DFT results

RhZrSr in #129 by r²SCAN => size of the Zr NMR quadrupolar coupling C_Q 27.9 MHz, highest zero-field quadrupole resonance frequency of the Zr nuclei 8.36 MHz, V_zz at the Rh nucleus -4.14 ×10²¹ V/m², asymmetry parameter of the electric field gradient at Rh 0.00
PbSrBaCl6 in #163 by r2SCAN+rVV10 => size of the Sr NMR quadrupolar coupling C_Q 12.6 MHz, highest zero-field quadrupole resonance frequency of the Sr nuclei 2.10 MHz, V_zz at the Pb nucleus 4.59 ×10²¹ V/m², asymmetry parameter of the electric field gradient at Pb 0.00, V_zz at the Cl nucleus 4.30 ×10²¹ V/m², asymmetry parameter of the electric field gradient at Cl 1
LiSH·H2O in C2/m by r2SCAN+rVV10 => size of the O NMR quadrupolar coupling C_Q 7.11 MHz, highest zero-field quadrupole resonance frequency of the O nuclei 1.91 MHz, V_zz at the S nucleus 16.0 ×10²¹ V/m², asymmetry parameter of the electric field gradient at S 0.06, size of the S NMR quadrupolar coupling C_Q 26.9 MHz, highest zero-field quadrupole resonance frequency of the S nuclei 13.5 MHz
Ga3KRb in #139 by r²SCAN => size of the K NMR quadrupolar coupling C_Q 0.182 MHz, highest zero-field quadrupole resonance frequency of the K nuclei 0.091 MHz